## beta-Ga$_2$O$_3$ [No. 12], potassium replacing gallium (K$_{\mathrm{Ga}}$), charge +1, spin 3/2, on the Ga site with 4 O at a mean 1.84 Å, about C1 symmetry, nucleus: O with 2 Ga at 1.86 to 1.88 Å and 1 K at 2.31 Å, 3.84 Å from the atom with the most spin
DFT-HSE06 results
remark: a lower, rearranged state exists; the sign means little, as η is near 1
quadrupole coupling eQVzz/h of ¹⁷O: 11.0 MHz
field-gradient asymmetry η: 0.97

## monoclinic HfO2 [P21/c], Y on Hf's site next to interstitial Cu, charge +1, spin 1/2, about C1 symmetry, nucleus: O with 1 Cu at 1.90 Å, 2 Hf at 2.13 to 2.14 Å and 1 Y at 2.30 Å, 1.9 Å from the atom with the most spin
PBEsol on HSE06 geometries results
remark: the sign means little, as η is near 1
quadrupole coupling eQVzz/h of ¹⁷O: -4.27 MHz

## α-Al$_2$O$_3$ [No. 167], platinum replacing aluminum (Pt$_{\mathrm{Al}}$), charge -2, spin 1/2, about C1 symmetry, nucleus: O with 3 Al at 1.81 to 1.84 Å and 1 Pt at 2.01 Å, 2.01 Å from the atom with the most spin
r2SCAN on HSE06 geometries results
remark: this charge is never the stable one
quadrupole coupling eQVzz/h of ¹⁷O: 1.76 MHz
net spin on the atom (in its Voronoi cell): 0.049 electrons

## monoclinic ZrO2 [P21/c], Sr on Zr's site next to a vacancy of O, charge -1, spin 1/2, on the O site with 3 Zr at a mean 2.09 Å, about C1 symmetry, nucleus: O with 4 Zr at 2.17 to 2.30 Å, 2.18 Å from the atom with the most spin
r2SCAN on HSE06 geometries results
quadrupole coupling eQVzz/h of ¹⁷O: -0.92 MHz
net spin on the atom (in its Voronoi cell): 0.018 electrons

## HfZrO$_4$ [No. 7], aluminum–hydrogen defect pair (Al$_{\mathrm{Zr}}$–H$_{\mathrm{i}}$), polar orthorhombic phase, Hf and Zr in alternate (001) planes, charge +1, spin 1/2, about C1 symmetry, nucleus: O with 2 Zr at 2.09 to 2.21 Å, 1 Hf at 2.19 Å and 1 O at 2.28 Å, 2.28 Å from the atom with the most spin
r2SCAN on HSE06 geometries results
remark: a lower, rearranged state exists
quadrupole coupling eQVzz/h of ¹⁷O: -4.52 MHz
net spin on the atom (in its Voronoi cell): 0.341 electrons

## anatase TiO$_2$ [No. 141], nitrogen–yttrium defect pair (N$_{\mathrm{O}}$–Y$_{\mathrm{Ti}}$), charge -1, spin 1/2, about C2v symmetry, nucleus: O with 3 Ti at 1.84 to 2.01 Å, 3.91 Å from the atom with the most spin, mean of 2 alike
r2SCAN on HSE06 geometries results
remark: this charge is never the stable one
quadrupole coupling eQVzz/h of ¹⁷O: -0.50 MHz
net spin on the atom (in its Voronoi cell): -0.001 electrons

## alpha-quartz SiO2 [P3221], Hf on Si's site next to interstitial Cu, charge +2, spin 1/2, about C1 symmetry, nucleus: O with 2 Si at 1.65 to 1.66 Å and 1 Cu at 2.24 Å, 2.24 Å from the atom with the most spin
DD-PBE0 on HSE06 geometries results
remark: the sign means little, as η is near 1
quadrupole coupling eQVzz/h of ¹⁷O: -4.74 MHz

## tetragonal HfSiO$_4$ [No. 141], phosphorus–silicon defect pair (P$_{\mathrm{Si}}$–Si$_{\mathrm{Hf}}$), charge 0, spin 1/2, about C1 symmetry, nucleus: O with 1 Si at 1.59 Å and 1 Hf at 2.09 Å, 2.69 Å from the atom with the most spin
r2SCAN on HSE06 geometries results
quadrupole coupling eQVzz/h of ¹⁷O: -2.49 MHz
net spin on the atom (in its Voronoi cell): 0.049 electrons